Computed values

HSE gives a Ga dangling bond (backed by three N) with Zn in place of the Ga near the interface of Si3N4 on the polar faces of GaN (0.6 Å into the GaN from interface 1, the Ga face, (0001), of GaN against Si3N4) (remark: one site in one model; a hybrid's energy for a metal is a doubtful reference; not checked against measurements) a passivation reaction energy (negative if exothermic) exchanging atoms with hcp Zn and α-Ga (Fermi level at mid-gap of GaN) of 0.47 eV.